Formula  Space group  Theory  Density of electronic states g(E) within roughly 0.2 eV on either side of the Fermi level [states/eV per atom]
ordered Ti0.5Zr0.5WN2  Amm2  HSE06 hybrid DFT  0.055
Ta2WZrC4  Cmmm  rev-vdW-DF2  0.308